Simulation summary

We ran PBEsol on r²SCAN geometries on amorphous SnO2 with one added Mg atom (charge +2, mean over cells) (remark: not checked against measurements; a learned potential made the glass) and found that its barrier for 10 Å migration out of its deepest site is 2.73 eV.
When an extra Li atom in amorphous GeS2 (charge 0, mean over cells) is calculated with DD-PBE0 on r²SCAN geometries (remark: not checked against measurements; a learned potential made the glass; charge or spin leaves the guest in some cells; the guest binds to a flaw of the glass in some cells; the glass settles at the lowest site, which raises the barrier), the barrier for 10 Å migration out of its deepest site is 0.62 eV.
We ran DD-PBE0 on r²SCAN geometries on an extra Ni atom in amorphous ZrSiO4 (charge +2, mean over cells) (remark: not checked against measurements; a learned potential made the glass) and found that its barrier for 10 Å migration out of its deepest site is 2.01 eV.
When amorphous Nb2O5 with one added Co atom (charge +2, mean over cells) is calculated with r²SCAN+rVV10 on r²SCAN geometries (remark: not checked against measurements; a learned potential made the glass), the barrier for 10 Å migration out of its deepest site is 1.39 eV.